Q: What does PBEsol + Boltzmann transport give for RuAl(110) substrate with the CsCl-type structure and a thin melt-quenched SiOCH coating (57 atoms/nm² layer, averaged over 2 samples, 101 Å² surface cell) (remark: the same calculation in r2SCAN missed its lab check on pure metals; a learned potential made the layer)?
A: The surface diffuseness 1 − p (0 = fully specular) is 0.664, the thickness-normalized surface resistivity contribution, Δρ·t per surface, thick film, current-direction average is 7.22 μΩ cm nm, the resistivity increase due to surface scattering times film thickness, per surface, for thick films carrying current along [001] is 3.52 μΩ cm nm and the resistivity increase due to surface scattering times film thickness, per surface, for thick films carrying current along [1-10] is 10.92 μΩ cm nm.

Task: estimate the r²SCAN on HSE06 geometries result for Fe on Al's site in alpha-Al2O3 in R-3c (charge 0, spin 5/2, about C3 symmetry).
Answer: spin population summed over all Al atoms 0.03 electrons, spin population summed over all Fe atoms 4.17 electrons and spin population summed over all O atoms 0.80 electrons

Q: What does r²SCAN (VASP) give for Bi_Au at the (111) CTB in gold (Au) in Fm-3m?
A: The Bader charge of Bi at the site nearest the fault plane is 0.8 e, the d_min(Bi–Au) at the site closest to the fault plane is 2.993 Å, the Bi off-site displacement (site nearest the fault plane) is 0.00 Å, the QTAIM charge of Bi at a site remote from the fault is 0.8 e, the minimum Bi–Au distance far from the fault plane is 2.986 Å and the off-center displacement of Bi far from the fault is 0.00 Å.

Task: estimate the r²SCAN+rVV10 result for a free-standing Hf0.5Zr0.5O2 slab (parent phase: monoclinic P21/c, orientation: (100), cation layers: 6) (Hf and Zr ordered in alternating planes, 1 × (O → 2 F) per face per 27 Å² surface cell) (remark: not checked against measurements).
Answer: interlayer spacing between cation layers 1 and 2 (numbered from the surface with the higher vacuum level) 2.283 Å, interlayer spacing between cation layers 2 and 3 (numbered from the surface with the higher vacuum level) 2.797 Å, interlayer spacing between cation layers 3 and 4 (numbered from the surface with the higher vacuum level) 2.251 Å, interlayer spacing between cation layers 4 and 5 (numbered from the surface with the higher vacuum level) 2.794 Å and interlayer spacing between cation layers 5 and 6 (numbered from the surface with the higher vacuum level) 2.274 Å